DFT results

Q: What does DFT-PBEsol give for the Σ11 (332)[1-10] symmetric tilt grain boundary in rock-salt HfN (remark: not checked against measurements; may depend on the cell's size)?
A: The GB energy is 1.958 J/m^2.

Task: estimate the DFT-PBEsol result for the (213̄1) twin boundary in Mg-type Ti (remark: the same calculation in r2SCAN missed its lab check; may depend on the cell's size; the boundary is a wide layer).
Answer: GB energy 0.621 J/m^2